DFT results

Within r2SCAN, cubic Ba$_2$PtFeZn$_6$ (Fm$\bar{3}$m) is found to have a formation enthalpy of -0.2 eV per atom.
Within BEEF-vdW, Ba4ZrSn2RuO12 (R-3m) (remark: doubtful: it includes the strain energy of another functional's geometry) is found to have a formation enthalpy of -2.4 eV per atom.
orthorhombic PbHg$_2$S$_2$Se (Cmc2$_1$) was studied in PBEsol, where its formation enthalpy equals -0.2 eV per atom.
orthorhombic ordered SnSe$_{0.8}$Te$_{0.2}$ (Immm) was studied in r2SCAN, where its formation enthalpy equals -0.4 eV per atom.
trigonal IrNi$_3$Ag$_6$Al$_2$ (P3m1) was studied in PBEsol, where its formation enthalpy equals 0.1 eV per atom.
tetragonal Au$_3$AgIn$_3$Sb$_2$ (I$\bar{4}$m2) was studied in PET-OMAD-S (machine-learned potential), where its formation enthalpy equals -0.1 eV per atom.
Within HSE06, hexagonal HgSnSeTe (P6$_3$mc) (remark: doubtful: it includes the strain energy of another functional's geometry) is found to have a formation enthalpy of -0.2 eV per atom.
Within r²SCAN+SOC, triclinic Pt$_4$SeS$_5$Te$_2$ (P1) (remark: doubtful: it includes the strain energy of another functional's geometry) is found to have a formation enthalpy of -0.4 eV per atom.